Computed values

formula, symmetry, system, functional, remark, result
La₂FeZnO₆, R3̄, "Fe_La×, 40-atom supercell", r2SCAN+rVV10, "doubtful: the cells may differ in a second way, such as a distortion that only some of them made, so their differences needn't come from the stated change", electronic density of states near the Fermi level (within about 0.4 eV) 0.120 states/eV per atom; spin polarization ratio near the Fermi energy 81.50 %
LaTi₂Rh₂, I4/mmm, -, DFT-HSE06, -, electronic density of states near the Fermi level (within about 0.4 eV) 0.742 states/eV per atom
LaFeCuAl5, C2, -, DFT-PBEsol, -, electronic density of states near the Fermi level (within about 0.4 eV) 0.534 states/eV per atom
WMn4Al, F-43m, "Mo substituting for Mn, 1 in 16", DFT-PBEsol, -, electronic density of states near the Fermi level (within about 0.4 eV) 1.203 states/eV per atom; spin polarization ratio near the Fermi energy 8.57 %; largest atomic spin magnetic moment 0.620 μB
HfZrTa2Nb2, Cm, -, DFT-PBEsol, -, "electronic density of states near the Fermi level (within about 0.4 eV) 1.306 states/eV per atom; energy of mixing ΔE_mix (reference states: HfTaNb and ZrTaNb, both in space group P3m1) 0.525 meV atom⁻¹"
Ta₄NbN₅, Cm, "vanadium dopant on a tantalum site (site 3 of 4), site fraction 1/12", DFT-r2SCAN, -, electronic density of states near the Fermi level (within about 0.4 eV) 0.065 states/eV per atom
YPd₉In₂, P4/mmm, "Cu_Pd (site 4 of 4), site fraction 1/18", SOGGA, -, electronic density of states near the Fermi level (within about 0.4 eV) 0.638 states/eV per atom
Ba₂RuZnN, P4/mmm, "F_N, site fraction 1/6", DFT-HSE06, -, electronic density of states near the Fermi level (within about 0.4 eV) 0.448 states/eV per atom
CrAl₅, C2/c, "Mo_Cr, site fraction 1/6", DFT-r2SCAN, -, electronic density of states near the Fermi level (within about 0.4 eV) 0.334 states/eV per atom
SrMg4La, F-43m, "Zn substituting for Mg, 1 in 16", DFT-PBEsol, -, electronic density of states near the Fermi level (within about 0.4 eV) 0.829 states/eV per atom
Ta₂Nb₄C₃, Cm, "V_Nb× (site 1 of 4), 27-atom supercell", DFT-PBEsol, -, electronic density of states near the Fermi level (within about 0.4 eV) 0.508 states/eV per atom
LaRhP, I4₁md, "Sb_P, site fraction 1/10", r2SCAN+SOC, -, electronic density of states near the Fermi level (within about 0.4 eV) 0.547 states/eV per atom
marcasite-type ruthenium dinitride, -, "In_Ru, site fraction 1/8", r2SCAN+SOC, -, electronic density of states near the Fermi level (within about 0.4 eV) 0.319 states/eV per atom
MgSc₂ZrO, P2/m, "F_O, site fraction 1/6", DFT-HSE06, -, electronic density of states near the Fermi level (within about 0.4 eV) 0.517 states/eV per atom
SrPt₂As₂, P2₁/c, -, HSEsol, -, electronic density of states near the Fermi level (within about 0.4 eV) 0.381 states/eV per atom
La₄Zn₃Ga, R3̄m, "Y_La (next to 1 Ga and 7 Zn), site fraction 1/16", DFT (LDA), -, electronic density of states near the Fermi level (within about 0.4 eV) 0.895 states/eV per atom